Computed values

1. Cl solute at the Σ5(310)[001] STGB in fcc Rh, on a Rh site at a distance of 1.3 Å from the grain boundary plane, 1 solute atom per 0.91 nm² of boundary: r2SCAN (remark: this method missed its lab check; the solute relaxes over 1 Å off that site) dopant or impurity segregation energy, bulk Rh substitutional site as zero (negative if trapped) -0.94 eV
2. S at the Rh(111)/TiN(111) coincidence interface with N-terminated TiN, interfacial solute density of one atom per 1.00 nm², 16:13 surface cells in coincidence at 13.9°, TiN side strained by -0.4% and -0.4%: r2SCAN (remark: not checked against measurements; an idealized interface, with no sites tried inside the TiN) impurity segregation energy from substitutional solution in bulk rhodium, energetically most favourable site (negative if bound) -1.29 eV